DFT results

According to r2SCAN+SOC, ZnMgGeS$_{4}$ [I$\bar{4}$, no. 82] (+2.4% uniaxial strain along [110]) has a calculated lowest direct bandgap of 2.795 eV.

At the HSE06 level, CuAlTe2 [I-42d] (-1.6% biaxial strain in the (001) plane) shows a calculated lowest direct bandgap of 2.292 eV, a strain energy per atom of 3.189 meV atom⁻¹ and a mean in-plane stress (negative in compression) of -1.167 GPa. Experiment gives unstrained CuAlTe2 (I-42d) a band gap of 2.06 eV (approximate).

According to DD-RSH-CAM, AuCs$_{4}$HCl$_{2}$ [P2/m, no. 10] (+1.5% uniaxial strain along [010]) has a calculated lowest direct bandgap of 4.959 eV.

At the GW (G0W0@HSE06) level, TiSrSi$_{2}$O$_{7}$ [Cmcm, no. 63] (-0.75% uniaxial strain along [001]) shows a calculated lowest direct bandgap of 7.429 eV.